{"compound": "AlGaO3", "space_group": "No. 161", "method": "DFT (PBEsol)", "highest Gamma-point phonon wavenumber of the calculated cell [cm⁻¹]": 701.8, "excess enthalpy over a mechanical mixture of R-3c Al2O3 and R-3c Ga2O3 [meV atom⁻¹]": 4.057}
{"compound": "MoO3", "space_group": "Pm-3m", "system": "Ta substituting for Mo, 1 in 8", "method": "DFT (PBEsol)", "a [angstrom]": 3.805, "mean dopant–neighbour distance over the 6 closest atoms [angstrom]": 1.952, "volumetric strain based on volume per atom [%]": 1.354}
{"compound": "CoNiGeSi", "space_group": "P21/m", "system": "(010) surface, 9.7 Å film", "method": "DFT (PBE)", "WF [eV]": 4.36}
{"compound": "(10-10) magnesium germanium nitride surface", "space_group": "No. 166", "system": "slab thickness = 3.4 Å", "method": "PBE+D3", "WF [eV]": 5.46}